DFT results

Na₂B₂Se₇ [P1̄], potassium substituting for sodium, 1 of 8 replaced
functional: DD-RSH-CAM
calculated width of the largest electronic gap close to EF: 2.917 eV
calculated energy gap between occupied and unoccupied states: 2.917 eV

IrSnSe [P21/c], (110) surface, 8.6 Å film
functional: optB86b-vdW
remark: doubtful: it includes the strain energy of another functional's geometry
γ_surf: 1.5 J m⁻²

Ti₃C₂O [C2/m]
functional: HISS
electronic density of states near the Fermi level (within about 0.4 eV): 0.251 states/eV per atom

La₂PdZnAs₂O₂ [P4̄m2], selenium substituting for arsenic, 1 of 8 replaced
functional: r2SCAN
a-axis lattice constant: 4.112 Å
lattice parameter c: 8.966 Å
average distance from the impurity site to the 4 nearest atoms: 2.795 Å
relative change in mean atomic volume: 0.770 %

RhPoAt [C2/m], 2D slab, 3 monolayers
functional: r2SCAN+D3(BJ)
cleaving energy: 0.4 J m⁻²

CaCr2B6 [Immm]
functional: HSE06
electronic density of states near the Fermi level (within about 0.4 eV): 0.320 states/eV per atom

KLi₆BiO₆ [R3̄m], antimony substituting for bismuth, 1 of 4 replaced
functional: HSE06
remark: doubtful: it includes the strain energy of another functional's geometry
substitution energy: -2.7 eV

Sc₃Se(001) slab [Cmcm], 8.5 Å thick film
functional: LDA
remark: doubtful: it includes the strain energy of another functional's geometry
γ_surf: 1.6 J m⁻²